First-principles data

When hexagonal YGaO3 (No. 185) is calculated with a search for surface states (r2SCAN), the calculated band gap of the surface at the semilocal level is 3.33 eV.
We ran a search for surface states (r2SCAN) on Be2SnSiAs4 (I-4) (remark: may differ on a face or cut of like energy) and found that its calculated band gap of the surface at the semilocal level is 0.44 eV.
When monoclinic LaCO (No. 12) is calculated with a search for surface states (r2SCAN) (remark: may differ on a face or cut of like energy), the calculated band gap of the surface at the semilocal level is 3.27 eV.
We ran a search for surface states (r2SCAN+rVV10, from the crystal's gap and with no slab) on Cu2HgSnTe3S (Cm) (remark: with no slab calculated) and found that its calculated band gap of the surface at the semilocal level is 0.00 eV.
We ran a search for surface states (r2SCAN+rVV10) on CuPt-ordered GaAlAs2 (remark: may differ on a face or cut of like energy) and found that its calculated band gap of the surface at the semilocal level is 1.19 eV.
We ran a search for surface states (r2SCAN+rVV10) on orthorhombic BaAg2SnS4 (No. 23) (remark: may differ on a face or cut of like energy) and found that its calculated band gap of the surface at the semilocal level is 0.72 eV.
When rhombohedral CdAlSbTe (No. 160) is calculated with a search for surface states (r2SCAN), the calculated band gap of the surface at the semilocal level is 1.45 eV.
We ran a search for surface states (r2SCAN) on orthorhombic CuCdAlS3 (No. 20) (remark: may differ on a face or cut of like energy) and found that its calculated band gap of the surface at the semilocal level is 1.49 eV.